Calculated properties

1. gas-phase dissociative electron attachment e⁻ + InBr3(NCMe) → InBr2(NCMe)⁻ (as loosely held pieces) + Br, NCMe: acetonitrile: PBE0-D3(BJ)//ωB97X-D3(BJ) (remark: not checked against measurements) thermochemical onset at 0 K 0.20 eV
2. H-loss channel forming NH⁻ in DEA to gaseous NH2: r2SCAN-D4//ωB97X-D3(BJ) (remark: not checked against measurements) thermochemical onset at 0 K 3.66 eV